Calculated properties

* La2InFeO6 [No. 148]: DFT (PBEsol) (remark: not the ground state; doubtful) electron effective mass 3.63 m_e
* RbLiSnCl6 [No. 149]: hybrid DFT (HSE06) (remark: without LO-TO splitting) highest optical phonon frequency at Γ 320 1/cm
* Sc2MnRu2Sn [P-3m1]: PBEsol+SOC density of states N(E) averaged over approximately E_F ± 0.2 eV 0.482 states/eV per atom, largest on-site spin moment 3.081 Bohr magnetons, maximum absolute site-resolved orbital moment m_orb 0.018 Bohr magnetons
* ZrNbW2Ge2 [No. 99]: r²SCAN+SOC volume 17.1 Å3/atom
* HfNb3Si2C6 [P3m1], on the lattice of HfTi3Si2C6: MACE-MPA-0 (machine-learned potential) wavenumber of the lowest-lying optical phonon at the Brillouin zone centre (negative if imaginary) 37.98 1/cm
* Mg4Cu4As3P [No. 107]: DFT (r2SCAN) (remark: without LO-TO splitting) highest optical phonon frequency at Γ 294 1/cm
* NaCa2AlS4 [No. 121]: DFT (r2SCAN) density 2.069 g/cc, mean nearest-neighbour (NN) spacing 2.457 Å, a-axis length 6.671 Å, c lattice constant 9.318 Å, average Ca-site bond length (4 nearest neighbors) 2.705 Å
* In2Ga2PAs3 [No. 160], +2% isotropic strain within the (10-10) plane: DFT (r2SCAN) strain-induced change in total energy 8.037 meV per atom, average of the two in-plane principal stresses (tension taken as positive) 2.511 GPa
* LaHfRh2 [P4/mmm]: DFT (PBEsol) volume 19.2 Å3/atom
* Cs3TaS2Se2 [Fmm2], +1% biaxial strain in the (001) plane: DFT (PBEsol) theoretical direct gap E_g,dir 2.499 eV
* PdIn2 [No. 225]: DFT (PBEsol) volume 21.4 Å3/atom
* Hg3MgSe2Te2 [No. 160]: DFT (PBEsol) (remark: without LO-TO splitting) highest optical phonon frequency at Γ 241 1/cm